MACE-MPA-0 (machine-learned potential) predicts that TiNbP2 (space group R3m) has an enthalpy of formation of -1.02 eV atom⁻¹.
HSE06 predicts that SrCdSn (space group P6_3mc) has a D(E) averaged from about 0.2 eV below to about 0.2 eV above EF of 0.051 states/eV per atom.
r2SCAN gives YTi3 (space group P6_3/mmc) a cell volume per atom of 20.8 Å³/atom.
PBEsol gives BaHfAs2 (space group R-3m) a D(E) averaged from about 0.2 eV below to about 0.2 eV above EF of 0.188 states/eV per atom, a Fermi-surface average of vF of 5.888 10⁵ m/s, a modulus of rigidity (Hill average) of 40.14 GPa, a polycrystalline Young's modulus (Hill) of 101.1 GPa, an elastic stiffness constant C11 of 114.0 GPa and an elastic stiffness constant C12 of 33.81 GPa.
HSE06 predicts that VMo2 (space group P-3m1) has a D(E) averaged from about 0.2 eV below to about 0.2 eV above EF of 0.471 states/eV per atom and a Fermi-surface average of vF of 7.261 10⁵ m/s.
rVV10 predicts that Cd2MnI2Cl4 (space group C2/m) has a net magnetic moment μ of 0.56 μ_B/atom.
PBE0 gives In4NP2As (space group Cm) a cell volume per atom of 23.3 Å³/atom.
PBEsol predicts that Au2HgSiS3Te (space group Cm) has a cell volume per atom of 23.6 Å³/atom.
HSE06 predicts that chalcopyrite CuGaTe2 (space group I-42d) (+1% uniaxial strain along [100]) has a cell volume per atom of 27.7 Å³/atom.
PBEsol gives BeGaAlSe4 (space group I-4) a Debye temperature from elastic wave velocities of 308.8 K.
PET-OMAD-S (machine-learned potential) predicts that In6GaP2As5 (space group R3m) has a K0 of 57 GPa.
r2SCAN gives Pb3CdSnS5 (space group R3m) (+1% uniaxial strain along [0001]) a cell volume per atom of 24.9 Å³/atom.
PBEsol gives ScRuCo2C (space group P4/mmm) a D(E) averaged from about 0.4 eV below to about 0.4 eV above EF of 0.549 states/eV per atom, a spin polarization near EF of -22.88 % and a largest atomic spin magnetic moment of 0.513 μB.
PET-MAD-S 1.6 (machine-learned potential) predicts that Cu2VTe4 (space group P-42m) (remark: doubtful: it includes the strain energy of another functional's geometry) has an enthalpy of formation of -0.24 eV atom⁻¹.
PBEsol gives TiVCu2Ge4 (space group P4mm) a volumetric mass density of 7.591 g cm⁻³, a mean nearest-neighbor separation of 2.522 Å, an a-axis lattice constant of 3.616 Å, a cell parameter along the c axis of 8.641 Å and an avg. NN distance at the Ti site (12 neighbors) of 2.777 Å.
r2SCAN predicts that Cs2CaCd2Te4 (space group C2/m) has an average electron effective mass of 0.42 m0.
HISS gives MgYSn2 (space group P4/mmm) a K0 of 61 GPa.
r2SCAN predicts that Ni2PdS4 (space group Cmmm) has a cell volume per atom of 15.6 Å³/atom.
PBEsol gives TaPdSi (space group P-62m) an elastic stiffness constant C33 of 306.9 GPa, an elastic stiffness constant C44 of 131.6 GPa, a ν (Hill average) of 0.295, a polycrystalline P-wave velocity of 5.543 km/s, a polycrystalline shear wave velocity of 2.988 km/s and a Debye temperature from elastic wave velocities of 404.5 K.
r2SCAN gives Ir2InGa (space group P4/mmm) a lowest zone-center optical phonon frequency (negative if imaginary) of 65.63 cm^-1.
PBEsol predicts that NiAgIn4 (space group P4/mmm) has an elastic stiffness constant C33 of 99.37 GPa, an elastic stiffness constant C44 of 28.95 GPa, a ν (Hill average) of 0.335, a polycrystalline P-wave velocity of 3.710 km/s, a polycrystalline shear wave velocity of 1.847 km/s and a Debye temperature from elastic wave velocities of 223.2 K.
r2SCAN predicts that InGa2AlSb4 (space group Amm2) has a lowest zone-center optical phonon frequency (negative if imaginary) of 36.94 cm^-1.
r2SCAN gives NaLiBF5 (space group C2/c) an enthalpy of formation of -3.11 eV atom⁻¹.
r2SCAN gives TiNbV4 (space group F-43m) (in the TiNbCr4 lattice) a lowest zone-center optical phonon frequency (negative if imaginary) of 176.1 cm^-1.
LDA predicts that Cd4Zn2Se3STe2 (space group C2) (remark: doubtful: it includes the strain energy of another functional's geometry) has a formation energy referenced to the I-4m2 phases of Cd2ZnS2Te and Cd2ZnSe2Te of 1.405 meV atom⁻¹.
rev-vdW-DF2 predicts that V3TiC2Ge2 (space group P3m1) (remark: doubtful) has a D(E) averaged from about 0.2 eV below to about 0.2 eV above EF of 0.607 states/eV per atom.
r2SCAN+SOC predicts that LaYRu2Si2 (space group P4mm) has an enthalpy of formation of -0.86 eV atom⁻¹.
r2SCAN gives CdAlGaSe2Te2 (space group C2) an avg. NN distance at the Al site (4 neighbors) of 2.521 Å.
HSE06 predicts that AuIn2 (space group Fm-3m) (+1% biaxial strain in the (110) plane) (remark: without LO-TO splitting) has a top zone-centre optical mode of 117 cm^-1.
HSE06 gives V5RuSi2 (space group P-4m2) a cell volume per atom of 12.5 Å³/atom.
HSE06+D3 predicts that Al2Te5 (space group Cmc2_1) (biaxial ε∥ = -1%, (001) plane) has a first-shell Te bond distance (max.) of 2.996 Å and a strain perpendicular to the (001) plane of 0.425 %.
rVV10 gives HfMoWO8 (space group P3m1) (remark: doubtful: it relaxed to a cell whose proportions differ from the given one's by over 8%) a harmonic average of the effective mass of holes over crystal directions of 3.084 m0, a largest normal-mode wavenumber at the simulation cell's Brillouin-zone center of 999.7 cm^-1 and a formation energy referenced to the P-3m1 phases of HfW2O8 and HfMo2O8 of 0.244 meV atom⁻¹.